When Sc2S in P63mc (at 1 GPa) is calculated with DFT-r2SCAN, the a-axis lattice constant is 3.527 Å, the length of lattice vector c is 11.43 Å, the crystallographic density Dx is 3.290 g cm⁻³, the average nearest-neighbor distance is 2.551 Å, the shortest S–X distance (X in the first shell) is 2.550 Å and the distance from S to its farthest first-shell neighbor is 2.553 Å.
When Nb2Ag in I4/mmm is calculated with DFT-PBEsol, the average volume per atom is 17.1 Å^3/atom.
We ran DFT-r2SCAN on BaSr5Au4Zn4As8 in C2/m (at 2 GPa) and found that its distance from Au to its farthest first-shell neighbor is 2.553 Å and its (V − V0)/V0 is -3.225 %.
When Ru4Co2PtNi in Amm2 is calculated with r2SCAN+rVV10 (remark: doubtful: it includes the strain energy of another functional's geometry), the ΔEf is 0.13 eV atom⁻¹.
We ran DFT-r2SCAN on Pb4SnSe3Te2 in R3m (remark: doubtful) and found that its directional harmonic mean hole mass ⟨1/mh*⟩⁻¹ is 0.114 m0.
We ran PET-OMat-S (machine-learned potential) on A15 Ta3Au in Pm-3n (ε_biax = -3% in the (111) plane) and found that its strain energy Es is 15.04 meV per atom and its avg. in-plane stress (+ = tension) is -5.188 GPa.
We ran AM05 on K2In in P6/mmm and found that its theoretical band gap is 0.00 eV.
When WTi2Al3 in Amm2 is calculated with LDA+SOC, the average DOS within approximately ±0.2 eV of the Fermi level is 0.728 states/eV per atom.
When TiRhCoTl in I-4m2 is calculated with DFT-PBEsol, the ΔEf is -0.19 eV atom⁻¹.
We ran vdW-DF2 on Sn3HfS3Se5 in P3m1 (ε_biax = -2% in the (0001) plane) and found that its theoretical direct gap Eg,dir is 1.016 eV.
We ran DFT-PBEsol on NbSbO5 in P4/nmm and found that its electron effective mass m* is 0.44 m0.
We ran SCAN+rVV10 on P4Se3 in R-3m and found that its average DOS within approximately ±0.2 eV of the Fermi level is 0.095 states/eV per atom.
When MgY in Pm-3m (lattice fixed to that of MgLa) is calculated with DFT-HSE06, the theoretical band gap is 0.00 eV.
When CdZrSi2O7 in C2 (-4.5% [100] uniaxial strain) is calculated with BEEF-vdW, the electron effective mass m* is 0.60 m0.
We ran DFT-HSE06 on Cs2SnClBr5 in I4mm and found that its theoretical direct gap Eg,dir is 2.613 eV.
We ran PET-OMat-S+D3(BJ) (machine-learned potential) on Y2ScInN4 in C2/m and found that its bulk modulus K is 168 GPa.